Simulation summary

compound & case & functional & remark & result \\
\hline
unmodified (001) face of monoclinic-phase WO3 & etch step CCl4(g) → CCl3 (near the surface, with no covalent bond to it) + Cl (on 1 W), where the CCl3 is held as a cation (CCl4 breaking its C-Cl bond), cell area 1.08 nm² & RPBE//r2SCAN+rVV10 & not checked against measurements & E_ads of the reactant prior to reaction (more negative = stronger binding) 0.54 eV; ΔE_rxn (separated reactants → product) 1.63 eV \\
otherwise H-covered Ge(001)-(2×1) with an in-plane strain of +1.5% & reaction B2H6(g) → BH3* + BH3(g) (dissociative adsorption) at the two atoms of one dimer (bare Ge and bare Ge), surface supercell of 2.64 nm² & r2SCAN+rVV10 & not checked against measurements & adsorption energy before reaction, E(adsorbed) − E(separated) -0.29 eV; energy change on going from the separated reactants to the separated products 1.05 eV; E_rxn at the most stable site found (separated products vs. separated reactants) 0.56 eV \\
otherwise Cl-covered Si(001)-2×1 & reaction Si3H8(g) → Si3H7* + H* (dissociative adsorption) at the two atoms of one dimer (bare Si and bare Si), 2.36 nm² cell & rev-vdW-DF2//r2SCAN+rVV10 & not checked against measurements & E(pre-reaction complex) − E(surface) − E(gas-phase reactant) -0.75 eV; product energy relative to the isolated reactants -2.34 eV \\
diamond(001)-2x1, H-covered except at the site & reaction PH3(g) → PH2* + H* (dissociative adsorption) at the two atoms of one dimer (bare C and bare C), surface supercell of 1.01 nm² & RPBE//r2SCAN+rVV10 & not checked against measurements & adsorption energy before reaction, E(adsorbed) − E(separated) 0.09 eV; reaction energy ΔE, separated reactants → product -2.24 eV \\
adsorbate-free GaP(110) & reaction H2S(g) → SH* + H* (dissociative adsorption; SH goes to the Ga atom and H to the P atom) at two bonded surface atoms (bare Ga and bare P), simulation cell of area 1.25 nm² & r2SCAN+rVV10 & not checked against measurements & E(pre-reaction complex) − E(surface) − E(gas-phase reactant) -0.96 eV; product energy relative to the isolated reactants -1.25 eV \\
(0001) face of beta-Si3N4 carrying 6.0 NH2 and 6.0 NH groups per square nanometer & etch step (*N)2(*NH)Si(CH3) + HCl(g) → (*N)2(*NH)SiCl + CH4(g) (HCl replacing CH3), in-plane cell area of 1.50 nm² & rev-vdW-DF2//r2SCAN+rVV10 & not checked against measurements; a proton is already shared or passed in the adsorbed state & E_ads = E(surface + reactant) − E(surface) − E(reactant) -0.95 eV \\
chlorinated α-Al2O3(0001) (terminal Cl density 5.1 nm⁻², bridging OH density 5.1 nm⁻²) & reaction O-H* + AlMe3 → O-AlMe2* + CH4 (first ligand exchange), simulation cell of area 1.37 nm² & rev-vdW-DF2//r2SCAN+rVV10 & not checked against measurements & E(pre-reaction complex) − E(surface) − E(gas-phase reactant) -0.48 eV; final-state energy with the by-product desorbed, referenced to the isolated reactants -1.83 eV; reaction energy ΔE from non-interacting reactants to adsorbed products, desorption not included -1.93 eV; gaseous product desorption energy 0.09 eV \\
adsorbate-free AlAs(110) & reaction Zn(C2H5)2(g) → ZnC2H5* + C2H5* (dissociative adsorption; ZnC2H5 goes to the As atom and C2H5 to the Al atom) at two bonded surface atoms (bare Al and bare As), simulation cell of area 1.36 nm² & rev-vdW-DF2//r2SCAN+rVV10 & not checked against measurements & E(pre-reaction complex) − E(surface) − E(gas-phase reactant) -1.01 eV; product energy relative to the isolated reactants -1.58 eV \\
hydroxylated wurtzite ZnO(0001) with 5.6 bridging OH/nm² & reaction O-In(NMe2)2* + H2O → O-In(NMe2)(OH)* + HNMe2 (co-reactant's ligand exchange; following O-H* + In(NMe2)3 → O-In(NMe2)2* + HNMe2; the grafted In is bonded to one O and one OH of the surface), surface supercell of 1.08 nm² & rev-vdW-DF2//r2SCAN+rVV10 & not checked against measurements; the polar slab has an unscreened field; the reference surface relaxed to a lower form & adsorption energy before reaction, E(adsorbed) − E(separated) -1.15 eV; energy change on going from the separated reactants to the separated products 0.14 eV; E_rxn at the most stable site found (separated products vs. separated reactants) -0.35 eV; product-complex energy relative to the separated reactants (products adsorbed, not yet desorbed) -1.10 eV; product desorption energy 1.24 eV \\
α-cristobalite SiO2(101) surface with a single-silanol density of 4.9 nm⁻² & reaction O-Cu(dmap)* + HCOOH → O-Cu(O2CH)* + Hdmap (co-reactant's ligand exchange; following O-H* + Cu(dmap)2 → O-Cu(dmap)* + Hdmap; the grafted Cu is bonded to one O and one OH of the surface; dmap = 1-dimethylamino-2-propoxo), surface supercell of 1.63 nm² & RPBE//r2SCAN+rVV10 & not checked against measurements; the reference surface relaxed to a lower form & adsorption energy before reaction, E(adsorbed) − E(separated) -0.35 eV; E_rxn at the most stable site found (separated products vs. separated reactants) 0.15 eV \\
(2×2) reconstruction of clean InAs(111)B & reaction H2O(g) → OH* + H* (dissociative adsorption) at two atoms of one trimer (bare As and bare As), surface supercell of 1.92 nm² & RPBE//r2SCAN+rVV10 & not checked against measurements & adsorption energy before reaction, E(adsorbed) − E(separated) 0.10 eV; reaction energy ΔE, separated reactants → product 0.82 eV \\
clean (110)-oriented InSb surface & reaction H2O(g) → OH* + H* (dissociative adsorption; OH goes to the In atom and H to the Sb atom) at two bonded surface atoms (bare In and bare Sb), surface supercell of 1.80 nm² & ωB97M-V//r2SCAN+rVV10 & not checked against measurements & adsorption energy before reaction, E(adsorbed) − E(separated) -0.73 eV; reaction energy ΔE, separated reactants → product 0.39 eV \\
pristine InP(110) surface & reaction MeOH → OMe* + H* (dissociative adsorption), surface supercell of 1.47 nm² & HSE06-D3(BJ)//r2SCAN+rVV10 & not checked against measurements & adsorption energy before reaction, E(adsorbed) − E(separated) -0.99 eV; reaction energy ΔE, separated reactants → product -0.41 eV \\
H-covered (0001) surface of GaN & reaction Zn(C2H5)2(g) + H* → ZnC2H5* + C2H6(g) (exchange with a surface group; the molecule's C atom bonds to the surface group's H atom, and the rest of the molecule stays on the surface) at a surface Ga atom, 0.75 ML H coverage, 1.05 nm² surface cell & rev-vdW-DF2//r2SCAN+rVV10 & not checked against measurements & adsorption energy before reaction, E(adsorbed) − E(separated) -0.88 eV; energy change on going from the separated reactants to the separated products -1.02 eV \\
clean β-Ga2O3(010) surface & etch step CF3I(g) → CF3 (on 1 O) + I (on 2 Ga), with the surface's Ga-O formed, and Ga-O and Ga-O parted (CF3I breaking its C-I bond), in-plane cell area of 1.37 nm² & r2SCAN+rVV10 & not checked against measurements; the surface is metastable, as it has a lower form & E_ads = E(surface + reactant) − E(surface) − E(reactant) -0.97 eV; ΔE (separated reactants → product) -3.31 eV \\
W(110)-(2×1)-O surface (0.5 ML, threefold hollow sites) & reaction N2H4 → NHNH2* + H* (dissociative adsorption), surface supercell of 1.13 nm² & RPBE//r2SCAN+rVV10 & not checked against measurements & adsorption energy before reaction, E(adsorbed) − E(separated) -0.54 eV; reaction energy ΔE, separated reactants → product -0.34 eV; reaction energy relative to the separated reactants, product at the best site found -1.54 eV \\
glassy HfF4 & ligand transfer F* + SiBr4 → Br* + SiFBr3, which hands Br to a top Hf atom (originally bonded to 6 F), cell area 1.39 nm² & r2SCAN+rVV10 & not checked against measurements; one site of one small amorphous model & E_ads of the reactant prior to reaction (more negative = stronger binding) -0.68 eV; energy change of reaction, separated reactants to products after desorption -0.38 eV; final-state energy before desorption, relative to the separated reactants -0.84 eV; E_des of the gaseous product 0.46 eV \\
AlN(10-10) with NH2 on every surface Al and H on every surface N, one per atom & reaction N-H* + AlHMe2 → N-AlMe2* + H2 (first ligand exchange), surface supercell of 0.93 nm² & RPBE//r2SCAN+rVV10 & not checked against measurements & adsorption energy before reaction, E(adsorbed) − E(separated) -0.69 eV; energy change on going from the separated reactants to the separated products -1.18 eV; E_rxn at the most stable site found (separated products vs. separated reactants) -1.10 eV; product-complex energy relative to the separated reactants (products adsorbed, not yet desorbed) -0.01 eV \\
clean GaAs(001)-β2(2×4) & reaction CCl4(g) → CCl3* + Cl* (dissociative adsorption; CCl3 goes to the As atom and Cl to the Ga atom) at a threefold atom at the trench's edge and the dimer atom that it bears (bare Ga and bare As), 2.55 nm² cell & HSE06-D3(BJ)//r2SCAN+rVV10 & not checked against measurements; a carrier lies partly on the slab's underside & adsorption energy before reaction, E(adsorbed) − E(separated) -0.66 eV; reaction energy ΔE, separated reactants → product -2.46 eV \\
bare rutile-phase SnO2(110) slab & ligand transfer O* + COF2 → O-COF* + F*, which hands F to a top Sn atom (originally bonded to 5 O), cell area 1.29 nm² & RPBE//r2SCAN+rVV10 & not checked against measurements; sensitive to the slab's thickness & E_ads of the reactant prior to reaction (more negative = stronger binding) -0.43 eV; ΔE_rxn (separated reactants → product) -1.37 eV \\
fluorinated monoclinic ZrO2(-111), with 18.0 F per nm² & etch step *ZrF4 + HCl(g) → *ZrF4-Cl + H (on 1 O), where Cl is shared with Zr (HCl splitting its H-Cl bond), at a site with one Zr that starts bonded to O at 1.97, O at 1.99, O at 2.24, F at 2.02, F at 2.07, F at 2.16 and F at 2.36 Å, 1.33 nm² cell & r2SCAN+rVV10 & not checked against measurements; the surface is metastable, as it has a lower form & E_ads = E(surface + reactant) − E(surface) − E(reactant) -0.39 eV \\
clean Nb(110) slab & etch step NF3(g) → 3 F (each on 3 Nb) + N (on 3 Nb) (NF3 breaking its N-F bond), cell area 1.23 nm² & r2SCAN+rVV10 & not checked against measurements & E_ads of the reactant prior to reaction (more negative = stronger binding) -0.34 eV; ΔE_rxn (separated reactants → product) -15.52 eV \\
bare Ag(111) & reaction ZnEt2 → ZnEt* + Et* (dissociative adsorption), 1.15 nm² cell & RPBE//r2SCAN+rVV10 & not checked against measurements & adsorption energy before reaction, E(adsorbed) − E(separated) 0.54 eV; reaction energy ΔE, separated reactants → product 0.68 eV \\
H-precovered InN(0001), reaction site excepted & reaction H2(g) + C2H5* → H* + C2H6(g) (exchange with a surface group; the molecule's H atom bonds to the surface group's C atom, and the rest of the molecule stays on the surface) at a surface In atom, θ_H = 0.75 ML, neighbouring In site occupied by H, cell area 1.30 nm² & RPBE//r2SCAN+rVV10 & not checked against measurements & adsorption energy before reaction, E(adsorbed) − E(separated) 0.02 eV; energy change on going from the separated reactants to the separated products -0.64 eV; product-complex energy relative to the separated reactants (products adsorbed, not yet desorbed) -0.51 eV; product desorption energy -0.13 eV \\